Computed values

formula	case	functional	remark	O K-edge XANES onset energy at σ = 0.25 Mb [eV]	centroid energy of the O K-edge absorption spectrum between 528 and 548 eV [eV]	O K-edge XAS peak position (1st of 3 peaks) [eV]	energy of the 2nd of 3 peaks in the O K-edge XANES [eV]	O K-edge XANES peak position (peak 3 of 3) [eV]
amorphous In-Ga oxide (In:Ga = 1:1)	O atom (neighbours In at 2.09 Å (which has 6 O), In at 2.11 Å (6 O), In at 2.24 Å (5 O), In at 2.26 Å (6 O); 3.19 Å from the defect) at an O vacancy (charge +2; the missing O was bonded to 1 In and 2 Ga; nearest metals Ga at 1.9 Å, In at 2.5 Å, Ga at 2.7 Å, In at 3.4 Å and Ga at 3.5 Å), 1 eV broadening, energy scale calibrated to ZnO's measured peak	LAK with a full core hole on r2SCAN geometries	such values missed their lab check; a learned potential made the glass; includes a lasting rearrangement of the glass	531.64	538.28	532.9	535.1	539.5